Compound; Symmetry; Functional; Electron effective mass [mₑ]
BeYCsF6; P2_1/m; r²SCAN; 1.10
TlCsSiSe2S; C2/m; r2SCAN+rVV10; 0.99
AgBaP; I4_1md; r2SCAN+rVV10; 0.13
C10H10Cl2N2O; P-1; r2SCAN+rVV10; 3.90
GaCaLiN2; P2_1/c; r²SCAN; 0.30
Pu2AgNa3S6; C2/m; r²SCAN; 11.00
kesterite-type SnZnCu2S4; -; r²SCAN; 0.14
ThLa2PN5; I4/mcm; r²SCAN; 1.30
Rb2F13; P-1; r²SCAN; 13.00
RbV2O13I3; Ima2; r²SCAN; 5.10
NpFeTlO6; P-31c; r²SCAN; 1.40
C14H21NO3; P2_1; r2SCAN+rVV10; 12.00